{"compound": "O at the Σ5 (210)[001] symmetric tilt boundary in body-centred cubic W", "system": "interstitial, 1.11 solute atoms per nm²", "method": "r2SCAN meta-GGA", "smallest distance between an oxygen atom and any tungsten atom [Å]": 2.04, "net atomic charge of the O solute from Bader analysis [e]": -1.30, "solute-induced expansion normal to the boundary (relative to the clean boundary) [Å]": 0.05}